According to r2SCAN, Ta5VW4 in P4/mmm has a logarithmic volume derivative of the magnetic moment of 4.88 and a bulk modulus of elasticity of 229 GPa. According to r2SCAN+rVV10, C11H16N2O2S in #2 has an electron density-of-states effective mass of 5.9 mₑ, a Nc at 300 K of 3.6e+20 cm⁻³, a CB1–CB2 separation of 0.02 eV, a mh* of 9.4 mₑ, a density of states effective mass of holes of 7.5 mₑ and a VB effective density of states at 300 K of 5.1e+20 cm⁻³.